Calculated properties

According to PBE, IrCuAl₂ in Cmme has a N(E) within ~0.2 eV of E_F of 0.083 states/eV per atom.
At the PBEsol level, ReRu₃ in P6₃/mmc shows a N(E) within ~0.2 eV of E_F of 0.689 states/eV per atom.
At the LDA level, the AuCuSn₂(112̄0) surface in P3̄m1 (4.3 Å film) shows a N(E) within ~0.2 eV of E_F of 0.515 states/eV per atom.
At the PBEsol level, AuAgZn₂ in Fm3̄m shows a N(E) within ~0.2 eV of E_F of 0.235 states/eV per atom and a mean Fermi velocity ⟨v_F⟩ of 14.31 10⁵ m/s.
At the BLYP level, a (101̄0)-oriented film of NaHg₂ (about 14 Å thick, with Al for the outermost Hg) (remark: doubtful) shows a N(E) within ~0.2 eV of E_F of 0.462 states/eV per atom.
According to PBEsol, the NiSb₂(010) surface in Pnnm (9.4 Å film) has a N(E) within ~0.2 eV of E_F of 0.515 states/eV per atom.
At the r²SCAN level, a (001)-oriented film of VNi₂ (about 8 Å thick, with Pt for the outermost Ni) shows a N(E) within ~0.2 eV of E_F of 1.022 states/eV per atom.
According to PBEsol, the orthorhombic Ti₃Sn(001) surface (9.4 Å film) has a N(E) within ~0.2 eV of E_F of 1.373 states/eV per atom.